DFT results

1. α-quartz SiO2 in P3221, B on Si's site next to interstitial H, charge 0, C1 symmetry, local vibrational mode: the 3rd highest of 7: r²SCAN (remark: its lab check passed, but had no case like this) change in harmonic wavenumber when the defect's boron-11 atom is replaced by boron-10 33.8 cm⁻¹
2. a-InGaZnO<sub>4</sub> (cooling rate 270 K/ps), O atom (bonded to 1 In, 1 Ga and 1 Zn; 2.79 Å from the defect) at interstitial H (charge -1; as H on metal; nearest metals Zn at 1.7 Å, In at 1.8 Å, Ga at 2.5 Å, Zn at 3.3 Å and Zn at 3.3 Å): r²SCAN (remark: not checked against measurements; a learned potential made the glass; usually not the lowest form at this charge; without the cell's charged background, about 0.2 eV higher per unit of positive charge; with the core hole its sign may differ) ΔE<sub>B</sub>(O 1s, initial state) with respect to the pristine-film O average -0.39 eV, initial-state ΔBE(O 1s) vs. the same atom without the defect 0.06 eV